Calculated properties

crystal; space group; theory; remark; volume [Å³ per atom]
Ga2Al3BSb2As4; Cm; r2SCAN meta-GGA; -; 23
Mn4Ni5PdCu2; I4mm; r2SCAN meta-GGA; -; 12
YAgCu; I4mm; r2SCAN meta-GGA; -; 19
MgHfZn2; P4/mmm; PET-OMat-S (machine-learned potential); -; 18
Pd3PtNi4Sn8; I4mm; DFT (PBEsol); -; 18
SnGe2Si2C; Cm; r2SCAN meta-GGA; -; 19
BiSbWO6; Cm; DFT (PBEsol); -; 14
YRhZn4; F-43m; PET-OMat-S (machine-learned potential); -; 16
SrCaPdNiAs4; P1; MACE-MPA-0 (machine-learned potential); -; 21
SrYCuS3; P21/m; SevenNet-l3i5 (machine-learned potential); -; 23
CsRb2TaS2Se2; Fmm2; AM05; -; 37
Mg2AlGa3Te8; C2; HSE06 hybrid DFT; -; 33
ordered ZrSe1.5Te0.5; Cm; rVV10; -; 28
In2GaNSb2; P3m1; MACE-MPA-0 (machine-learned potential); -; 27
W2Co2Cu3Ni; Fmmm; HSEsol; doubtful: it relaxed to a cell whose proportions differ from the given one's by over 8%; 12
Fe2PdMn3Ni9; Imm2; PET-OMat-S (machine-learned potential); -; 12
Y2Ga2I5Cl3; P1; r²SCAN+rVV10; -; 37
In3BP4; Pmm2; r2SCAN meta-GGA; -; 22
MnCo5; P4/mmm; PET-OMat-S (machine-learned potential); -; 11
RuCu8; C2/m; DFT (PBEsol); -; 12
SnBi2Sb; C2/m; r2SCAN meta-GGA; -; 32
BaCu2Ga5; Immm; PET-OMat-S (machine-learned potential); -; 19
Sc4TiIr5; P4/mmm; DFT (PBEsol); -; 16
TaW3Se8; Pmm2; rev-vdW-DF2; -; 21